1. Si(111), with one H on each top Si atom, etch step (*Si)GeH3 + H2O(g) → *SiH + GeH3(OH)(g) (H2O breaking the last Ge-Si back bond), 1.15 nm² cell: r²SCAN+rVV10 Ge-O distance at the transition state (a bond that the reaction forms) 2.02 Å, Si-H distance at the transition state (a bond that the reaction forms) 2.15 Å, O-H distance at the transition state (a bond that the reaction breaks) 1.03 Å, Ge-Si distance at the transition state (a bond that the reaction breaks) 3.12 Å
2. germanium (100) surface in the 2×1 reconstruction with one hydrogen atom at each end of every dimer, etch step (*Ge)2(*GeH)GeH + H2O(g) → (*Ge)2(*GeH)Ge(OH) + H2(g) (H2O replacing H), cell area 1.28 nm²: r²SCAN+rVV10 Ge-O distance at the transition state (a bond that the reaction forms) 2.06 Å, H-H distance at the transition state (a bond that the reaction forms) 1.07 Å, O-H distance at the transition state (a bond that the reaction breaks) 1.19 Å, Ge-H distance at the transition state (a bond that the reaction breaks) 1.95 Å, lower bound on the transition state's imaginary frequency 1319 cm-1